## Au$_2$HfHgLi$_2$ (No. 8)
HSE06 results
remark: doubtful: the cell and its end members may not have kept one structure
energy of mixing from HfAu4Hg and HfLi4Hg in the C2/m structure: -218.6 meV/atom

## HfLi3AuHg (P3m1)
PBEsol results
remark: doubtful: the cell and its end members may not have kept one structure
energy of mixing from HfAu4Hg and HfLi4Hg in the C2/m structure: -240.9 meV/atom